Simulation summary

crystal, case, theory, remark, ¹⁷⁷Hf HFC principal value Aii (lowest in magnitude) [MHz], ¹⁷⁷Hf HFC principal value Aii (second largest in magnitude) [MHz], ¹⁷⁷Hf principal hyperfine coupling constant (largest in magnitude) [MHz]
baddeleyite-type hafnia, "defect pair of a zirconium substitutional on hafnium and a tungsten substitutional on hafnium, charge +1, spin 1/2, about C1 symmetry, nucleus: Hf with 7 O at 2.04 to 2.28 Å, 3.41 Å from the atom with the most spin", HSE06 hybrid DFT, hardly checked against measurements for such a metal; the isotropic part lacks core polarization, 6.48, 7.10, 8.77